Computed values

compound	space group	system	method	remark	static dielectric constant ε_0	experimental value
Sr2CN2F2	P-3m1	-	r²SCAN+D3(BJ)	-	6.6	-
BaSnF6	R-3m	-1% uniaxial strain along [11-20]	PBEsol	-	10.2	-
barium dioxide (BaO₂)	Cmcm, no. 63	-	GAM	doubtful: it relaxed to a cell whose proportions differ from the given one's by over 8%	8.6	BaO2 (C11, I4/mmm): static permittivity 10.7 (at 2 MHz)
SrMg2H6	P4/mmm	at 4 GPa	PBEsol	-	10.5	-